Within DFT (r2SCAN), TiTaMo₂(001) surface (Cmcm, no. 63) (4.5 Å film) is found to have a DOS near E_F (about ±0.2 eV) of 1.410 states/eV per atom.

YAgCuIn (F-43m) was studied in PET-OMat-S (machine-learned potential) (remark: without LO-TO splitting), where its top zone-centre optical mode equals 163 cm⁻¹.

Within DFT-PBEsol, PdTi₂Ge₂(100) surface (P4/mbm, no. 127) (6.4 Å film) is found to have a work function Φ of 3.8 eV.

Within hybrid DFT (HSE06), a lithium dopant on a zinc site in ordered ZnSnP₁.₅Sb₀.₅ (C2, no. 5) (12.5% Li) is found to have a calculated largest spacing between adjacent energy levels near the Fermi level of 0.994 eV and a calculated HOMO-LUMO gap of 0.000 eV.

The (110) surface of RuCuAl3 (I4mm) (4.4 Å film) was studied in DFT (LDA) (remark: doubtful), where its DOS near E_F (about ±0.2 eV) equals 0.501 states/eV per atom.

In the lab, bulk LaRhSi (cubic, P213) shows a band gap of 0 eV (a metal, no gap). LaRhSi(001) surface (P2₁3, no. 198) (9.5 Å film) was studied in HSE12s+SOC, where its calculated E_gap equals 0.0 eV.

Ta₂Mn₃Au (P6₃/mmc, no. 194) was studied in DFT (r2SCAN) (remark: doubtful: a missing or small moment may come from starting with too little spin, or none), where its formation energy from the elements equals 0.1 eV per atom.

Within optB86b-vdW, YRhPdZn(110) surface (F-43m, no. 216) (6.8 Å film) (remark: doubtful: it includes the strain energy of another functional's geometry) is found to have a surface formation energy of 1.4 J m-2.